Simulation summary

LaZrNbN3(010) (P21/m) (9.9 Å film) was studied in r2SCAN+SOC, where its density of electronic states g(E) within roughly 0.2 eV on either side of the Fermi level equals 0.397 states/eV per atom.
Within r2SCAN, the Cl(Se) defect (site 1 of 2) in La8As3PSe4 (R-3m) (1 in 8) is found to have an a-axis lattice constant of 8.657 Å, a c of 21.34 Å, an average of the 6 shortest interatomic distances from the doping site of 3.199 Å and a relative variation of the volume per atom of -0.269 %.
A neutral Al-on-Fe antisite in LuFe4Al8 (I4/mmm) (26-atom cell) was studied in PBEsol+DMFT, where its largest local d moment surviving at long times in the paramagnet equals 1.099 μB and its largest instantaneous d-shell magnetic moment equals 1.940 μB.
WAlO4 (C2/m) was studied in PBEsol, where its calculated largest spacing between adjacent energy levels near the Fermi level equals 1.078 eV and its calculated energy of the lowest unoccupied state relative to the highest occupied state equals 1.078 eV.
YH6Cu3O6Cl3 (P-3m1) was studied in r2SCAN (remark: not the ground state), where its largest on-site spin moment equals 0.712 μB.
Within MS-B86bl, the neutral Ti(In) defect in Ti3In (Pm-3m) (32-atom cell, In-rich) (remark: doubtful: it includes the strain energy of another functional's geometry) is found to have a ΔE_f of 1.11 eV.
Within PBEsol, the neutral V(Ni) defect (site 1 of 3) in FeNi7 (P4/mmm) (32-atom cell) is found to have a density of electronic states g(E) within roughly 0.4 eV on either side of the Fermi level of 1.244 states/eV per atom, a spin polarization near E_F of -55.95 %, a net spin magnetic moment per cell of 27.57 μB and a largest on-site spin moment of 2.857 μB.
Within SevenNet-l3i5 (machine-learned potential), the O(N) defect in ScZr4N4 (I4/m) (1 in 16) is found to have an energy of substitution of -1.61 eV.
AcHO2(100) (P21/m) (13.0 Å film) was studied in HSEsol, where its ionization potential (IP) equals 5.33 eV.
Within HSE06, In2Ga2Al2P3Sb2As (P1) is found to have a calculated energy band gap of 0.52 eV.
RhNiCuZn(110) (F-43m) (4.1 Å film) was studied in vdW-DF-cx (remark: doubtful), where its work function equals 4.74 eV.
The neutral V(Ca) defect in Ca3Mg4 (P63/m) (28-atom cell) was studied in LDA, where its density of electronic states g(E) within roughly 0.4 eV on either side of the Fermi level equals 0.750 states/eV per atom.
InMnF3(100) (C2/m) (16.2 Å film) was studied in r2SCAN (remark: not the ground state), where its ionization potential (IP) equals 4.72 eV.
Within HSE06, tungsten(VI) oxide (P4/nmm) is found to have a calculated largest spacing between adjacent energy levels near the Fermi level of 1.763 eV and a calculated energy of the lowest unoccupied state relative to the highest occupied state of 1.763 eV. In the lab, WO3 (phase not stated) shows a band gap of 2.8 eV (indirect, approximate).
A freestanding sheet of Nb2Pt2Se3STe4 was studied in r2SCAN (remark: doubtful: a reported test of magnetic order or of stability may not show what is said of it), where its mixing energy relative to isostructural NbPtSe2Te2 and NbPtS2Te2 sheets equals -7.000 meV per atom.
Within r2SCAN, the (110) surface of Ti2CrCo (Fm-3m) (8.4 Å film) (remark: doubtful) is found to have a work function of 4.42 eV.